DFT results

Compound & Symmetry & System & expt. & Method & Remark & Result \\
\hline
reaction TiF4* → TiF3* + F* on Al-terminated γ-TiAl(110) precovered with 17.5 Al per nm² & - & 1.37 nm² cell & - & harmonic transition-state theory on r2SCAN+rVV10//rev-vdW-DF2 & the same calculation in rev-vdW-DF2 missed its lab check on clean surfaces' barriers; the saddle has no imaginary mode on a rigid slab; the slab's lower magnetic state isn't used; may be too fast, as any rise to the separated fragments isn't counted & log10 of the forward rate constant in s⁻¹ at 200 °C 3.9; log10 of the forward rate constant in s⁻¹ at 300 °C 5.6; log10 of the forward rate constant in s⁻¹ at 400 °C 6.8; log10 of the reaction probability per gas-surface collision at 300 °C 0.0 \\
defect-free O site near the all-amorphous interface of SiO$_{2}$ on InGaZnO$_{4}$, atomistic model 2 & - & 4.2 Å into the amorphous InGaZnO4 from interface 1, total charge +1, reaction: O-H → H on another O, sought towards the channel's middle & - & HISS & one path at one site in one model; an end point may not be fully relaxed; the climb out of an intermediate well exceeds this barrier; more than one step, with one saddle converged; not checked against measurements & forward reaction barrier 0.41 eV \\
aqueous [Mn(C$_{5}$H$_{7}$O$_{2}$)(H$_{2}$O)$_{4}$]²⁺ ion & - & octahedral, quintet, ligand bound by 2 carbonyl O; ligand, in any protonation state: acetylacetonate & - & B3LYP-D4/C-PCM with no outer waters & - & bond distance d(O–H) for the H with the most positive atomic charge 0.974 Å; zero-point energy 552.7 kJ mol⁻¹; coordination number of the Mn center 6 \\
wurtzite GaN & P6$_{3}$mc & pair made of Si at the Ga position and Ca at the Ga position, charge 0 & - & DFT (r2SCAN) & - & net atomic charge from Bader analysis for one N atom 3.5 Å from the center of the defect -1.62 e; net atomic charge from Bader analysis for one N atom 3.7 Å from the center of the defect -1.67 e; net atomic charge from Bader analysis for one Ga atom 4.1 Å from the center of the defect 1.62 e; mean Bader charge per atom for 3 Ga atoms lying 4.2 Å from the defect center 1.61 e; net atomic charge from Bader analysis for one Ga atom 4.8 Å from the center of the defect 1.61 e \\
indium zinc oxide (amorphous, 1 In per 2 Zn) & - & O atom (bonded to 3 In and 1 Zn; 3.00 Å from the defect) at an O vacancy holding two H (charge 0; as two H on metals; the missing O was bonded to 1 In and 3 Zn; nearest metals Zn at 1.8 Å, In at 1.8 Å, Zn at 2.2 Å, Zn at 2.7 Å and In at 3.2 Å) & - & DFT (r2SCAN) & not checked against measurements; a learned potential made the glass; with the core hole its sign may differ & initial-state O 1s core-level binding energy shift relative to the O average in the defect-free film -0.04 eV; O 1s binding energy shift without final-state effects, relative to the same atom in the absence of the defect -0.26 eV \\
orthorhombic Ni$_{2}$Si & Pnma & P interstitial, most stable site, P takes a site of Si and pushes that atom out, P next to 9 Ni, host Ni/Si displaced off the lattice sites, P taken from PH3 with release of H2 & - & r2SCAN+rVV10 on rescaled r2SCAN geometries & not checked against measurements; the lowest interstitial has a host atom off its site, which may take a high barrier to reach; in the undisturbed crystal it would dissolve less, bind to vacancies more strongly and perhaps move faster & solution energy E$_{sol}$ excluding zero-point energy 3.17 eV; impurity solution energy after r2SCAN zero-point correction 3.00 eV \\
In DB (neighbors: 2 P, 1 O) near the Al$_{2}$O$_{3}$/InP(001) interface (In-terminated InP) & - & 0.4 Å into the InP from interface 2, the lower cation-terminated (001) face of InP against Al2O3, total charge +1, reaction: In-H → bare In + H in a nearby bond & - & HSE06 + transition-state theory with a kT/h prefactor & one path at one site in one model; the atom ends bonded to another, not bare; the bonds that change differ from those named; the products have a lower arrangement; not checked against measurements & log10 of the ZPE-corrected reverse rate constant in s⁻¹ at 125 °C 6.2; log10 of the ZPE-corrected reverse rate constant in s⁻¹ at 400 °C 9.2 \\
layered hexagonal (held flat) Al0.75Sc0.25N with Mg on 2.08% of the cation sites and Zr on 2.08% of the cation sites & - & stress-free, one quasi-random Al34Sc12ZrMgN48 cell & - & DFT (PBEsol) & not checked against measurements & energy above the wurtzite phase 66.8 meV per formula unit \\
monoclinic ZrO$_{2}$ & - & pair made of an O vacancy and Ta at the Zr position, charge 0, spin 1/2, on the O site with 4 Zr at a mean 2.21 Å, about C1 symmetry, nucleus: Zr with 7 O at 2.04 to 2.27 Å, 3.58 Å from the atom with the most spin & - & PBEsol on HSE06 geometries & hardly checked against measurements for such a metal; the isotropic part is numerically unsure by about 3 MHz; the isotropic part lacks core polarization & isotropic ⁹¹Zr HFCC -4.30 MHz \\
HfZrO$_{4}$ & Pc & N at the O position, on the O site with 2 Hf + 2 Zr neighbours at a mean 2.19 Å, net spin 1 μB at charge 0 and 0 μB at charge -1, in a metastable form at charge 0 & - & HISS & one charge is never the lowest (negative U); such values missed their lab check & energy released on relaxing charge state 0 from the equilibrium geometry of charge state -1 to its own 1.29 eV; Huang–Rhys factor S for relaxation in charge state 0 from the geometry of charge state -1 37; effective phonon frequency ħΩ for charge state 0 in the 0/-1 configuration coordinate diagram 30 meV; energy released on relaxing charge state -1 from the equilibrium geometry of charge state 0 to its own 1.38 eV; Huang–Rhys factor S for relaxation in charge state -1 from the geometry of charge state 0 37; effective phonon frequency ħΩ for charge state -1 in the 0/-1 configuration coordinate diagram 33 meV \\
Cu diffusion along the Σ7 (321)[-111] symmetric tilt grain boundary in fcc Rh & - & - & - & RPBE & the same calculation in r2SCAN missed its lab check; may depend on the cell's width & activation energy difference relative to bulk diffusion, along the easiest direction -1.49 eV; activation enthalpy of s·δ·D$_{gb}$ relative to volume diffusion, lowest-energy direction -1.66 eV \\
α-Al2O3 & R-3c & C on O's site next to Hf on Al's site, charge 0, spin 1/2, about C1 symmetry, nucleus: O with 3 Al at 1.84 to 1.99 Å and 1 Hf at 2.06 Å, 4.05 Å from the atom with the most spin & - & hybrid DFT (HSE06) & - & spin-up minus spin-down p occupation in the atom's PAW sphere 0.020 electrons \\
tetragonal InAlP$_{2}$ & P$\bar{4}$m2 & B interstitial & - & DD-RSH-CAM & a lower state may be missing; a charge may not be stable; this method missed its lab check on levels & emission linewidth at room temperature for hole capture by the 0 charge state 0.33 eV \\
polar orthorhombic HfO$_{2}$ & Pca2$_{1}$ & W at the Hf position, charge -3, spin 1/2, about C1 symmetry, nucleus: O with 3 Hf at 2.03 to 2.15 Å, 3.11 Å from the atom with the most spin & - & DD-PBE0 on HSE06 geometries & the electron may be partly the host's own & ¹⁷O A$_{iso}$ -14.1 MHz; anisotropic ¹⁷O hyperfine coupling constant b (A∥ = a + 2b) -3.38 MHz; oxygen-17 quadrupole coupling constant (QCC) 1.90 MHz; integrated spin magnetization in the atom's Voronoi volume 0.030 electrons \\
cubic TiN & Fm$\bar{3}$m & (221) surface plane, unreconstructed, vicinal to Ti-ended (111), second lowest-energy edge termination in PBEsol at midway chemical potentials, whose least coordinated atom is Ti with 2 neighbours, with 0.33 fewer N atoms per period than the crystal and its terraces would have & TiN (Fm-3m): work function = 4.6 eV & LDA on rescaled PBEsol geometries & not checked against measurements & work function Φ 4.14 eV \\
H-passivated Ge(001)-(2×1) & - & reaction SnCl4(g) + H* → SnCl3* + HCl(g) (exchange with a surface group; the two bonds swap partners) at a surface Ge atom, 2.56 nm² cell & - & rev-vdW-DF2//r2SCAN+rVV10 & not checked against measurements & precursor-state adsorption energy before reaction (negative = bound) -0.38 eV; net reaction energy including product desorption, from separated reactants to separated products -0.65 eV \\